Simulation summary

Calculations on Si on the Hg site (Si<sub>Hg</sub>) in stannite Cu<sub>2</sub>HgGeS<sub>4</sub> (1 out of 4) with DFT-LDA (remark: doubtful: the moment doesn't fit the electron count, so bands are partly filled on this k-mesh) yield a net spin moment of the cell of 0.641 μB and a largest spin moment on one atom of 0.086 μB.
Calculations on W2AlGe3 [Amm2] with HSE06 hybrid DFT (remark: doubtful: it includes the strain energy of another functional's geometry) yield an energy of formation of -0.02 eV per atom.
With GGA-PBEsol, we obtain for Au<sub>3</sub>Cu<sub>4</sub> [Fmmm] (remark: doubtful: it relaxed to a cell whose proportions differ from the given one's by over 8%) a volume of 13.8 Å³ per atom.
With DFT-LDA, we obtain for Mo4Co3 [P6/mmm] an elastic constant C33 of 637.2 GPa, an elastic constant C44 of 116.0 GPa and a Poisson's ratio (Hill average) of 0.314.
With HSE12s, we obtain for a (010) slab of MgZn<sub>2</sub>Te<sub>3</sub> [Cc] (film 13.2 angstroms in thickness) an electron affinity of 3.08 eV.
Calculations on a 2D sheet of ordered SnS<sub>0.5</sub>Se<sub>1.5</sub> [Cm] (layer count 1) with r²SCAN+D3(BJ) yield a cleavage energy of 0.29 J/m².
With r2SCAN meta-GGA, we obtain for HfTi<sub>4</sub>Al<sub>2</sub>C<sub>3</sub> [R3m] a density of states within about 0.4 eV of the Fermi level of 0.319 states/eV per atom.
Calculations on a neutral Mo vacancy (V<sub>Mo</sub>) in Sc<sub>2</sub>MoCr [P4mm] (32-atom cell, μ<sub>i</sub> = μ<sub>i</sub>(pure element)) with GGA-PBEsol yield a defect formation energy of 2.77 eV.
Calculations on a (010) slab of InGa<sub>2</sub>P<sub>2</sub>Sb [Imm2] (film 8.2 angstroms in thickness) with HSE06 hybrid DFT yield a surface energy of 0.61 J/m².
With GGA-PBEsol, we obtain for Fe on the Nb site (Fe<sub>Nb</sub>) in diniobium carbide [P-3m1] (1 out of 18) a density of states within about 0.4 eV of the Fermi level of 0.535 states/eV per atom.
Calculations on Ti on the Y site (Ti<sub>Y</sub>) in Y<sub>3</sub>MoO<sub>6</sub> [R-3] (8.33% Ti doping) with r2SCAN meta-GGA (remark: doubtful) yield a net spin moment of the cell of 11 μB and a largest spin moment on one atom of 1.954 μB.
With HSE12, we obtain for O on the N site (O<sub>N</sub>) (next to 6 Mo) in NbMo<sub>2</sub>CrN<sub>4</sub> [P3m1] (1 out of 16) (remark: doubtful: the cells may differ in a second way, such as a distortion that only some of them made, so their differences needn't come from the stated change) a density of states within about 0.4 eV of the Fermi level of 0.295 states/eV per atom.
With r2SCAN meta-GGA, we obtain for La substituting for Sc in K2ScRuO6 [Fm-3m] (1 in 4) a density of states within about 0.4 eV of the Fermi level of 0.421 states/eV per atom.
With HSE06 hybrid DFT, we obtain for a neutral Sc vacancy (V<sub>Sc</sub>) in Sc<sub>3</sub>RuCoGa<sub>4</sub> [P3] (27-atom cell, μ<sub>i</sub> = μ<sub>i</sub>(pure element)) (remark: doubtful: it includes the strain energy of another functional's geometry) a defect formation energy of 3.59 eV.
With r2SCAN meta-GGA, we obtain for Ru<sub>5</sub>Si<sub>3</sub> [Pbam] a lattice constant a of 5.232 Å, a lattice constant b of 9.783 Å and a lattice constant c of 4.020 Å.
With GGA-PBEsol, we obtain for Si substituting for O (site 1 of 2) in Rh2O3(II)-type Fe2O3 [Pbcn] (1 in 24) (remark: doubtful) a substitution energy of 2.86 eV.
Calculations on the (100) surface of CaRuNiSi2 [I-4m2] (5.9 Å film) with HSE06 hybrid DFT yield a work function of 4.21 eV.
Calculations on Zn on the Sn site (Zn<sub>Sn</sub>) in Sc<sub>5</sub>Ga<sub>2</sub>Sn [Fmmm] (1 out of 4) with GGA-PBEsol yield a substitution energy of 1.65 eV.
Calculations on a (110) slab of Ir<sub>3</sub>Zn<sub>7</sub> [C2/m] (film 14.7 angstroms in thickness) with optB88-vdW yield a work function of 4.59 eV.
With HSE06 hybrid DFT, we obtain for a (010) slab of CaLaAgTe<sub>3</sub> [P2<sub>1</sub>/m] (film 8.7 angstroms in thickness) (remark: doubtful: it includes the strain energy of another functional's geometry) a surface energy of 0.66 J/m².
Calculations on the (100) surface of InAlSb2 [P-4m2] (15.7 Å film) with HSE06 hybrid DFT yield a computed band gap of 1.07 eV.
Calculations on a (11-20) slab of Cs<sub>3</sub>Cl<sub>2</sub>Br [P-3m1] (film 12.4 angstroms in thickness) with HSE06 hybrid DFT yield a computed smallest direct gap of 4.925 eV.
With GGA-PBEsol, we obtain for a (11-20) slab of magnesium cyanamide [P6<sub>3</sub>/mmc] (film 6.5 angstroms in thickness) a surface energy of 0.73 J/m².
Calculations on FrCuAs [C2/m] with r²SCAN+D3(BJ)-ATM+SOC yield a computed band gap of 0.00 eV.
With GGA-PBEsol, we obtain for Nb on the Zr site (Nb<sub>Zr</sub>) (site 2 of 3) in Zr<sub>3</sub>W<sub>3</sub>Al<sub>2</sub>C<sub>4</sub> [P3m1] (1 out of 12) a density of states within about 0.4 eV of the Fermi level of 0.412 states/eV per atom.
Calculations on Mo<sub>3</sub>S<sub>2</sub>Se<sub>3</sub>Te [Cm] with rVV10 yield a hole mass (harmonic mean over directions) of 0.976 m_e, a shear modulus (Hill average) of 29.99 GPa, a Young's modulus (Hill average) of 75.01 GPa and a Poisson's ratio (Hill average) of 0.251.
Calculations on P on the S site (P<sub>S</sub>) (site 1 of 2) in TaS<sub>2</sub>H [R3m] (1 out of 14) with HSE06+D3(BJ) (remark: doubtful: it includes the strain energy of another functional's geometry) yield a substitution energy of 2.71 eV.
With BEEF-vdW, we obtain for a (110) slab of La<sub>3</sub>Pt<sub>4</sub>Ge<sub>2</sub> [C2/m] (film 8.0 angstroms in thickness) a density of states within about 0.2 eV of the Fermi level of 0.726 states/eV per atom.
Calculations on the neutral Ar interstitial (Ar<sub>i</sub>) in C15 RbBi<sub>2</sub> (24-atom host supercell) with r2SCAN meta-GGA (remark: doubtful: the k-mesh, or the interpolation on it, may be too coarse) yield a density of states within about 0.4 eV of the Fermi level of 0.287 states/eV per atom.
Calculations on a (10-10) slab of Zr<sub>6</sub>GeSb<sub>2</sub> [P-62m] (film 19.5 angstroms in thickness) with PET-OMAD-S (machine-learned potential) yield a surface energy of 1.53 J/m².
With MACE-MPA-0 (machine-learned potential), we obtain for ZnCdHgO<sub>3</sub> [C2/m] an energy of formation of -0.98 eV per atom.
With r2SCAN meta-GGA, we obtain for Ag<sub>4</sub>Cu [Pmmm] a lattice constant a of 2.835 Å, a lattice constant b of 3.910 Å, a lattice constant c of 14.60 Å, a density of 10.16 g/cm³, a mean distance to the nearest neighbour of 2.767 Å and a shortest distance between two atoms of 2.659 Å.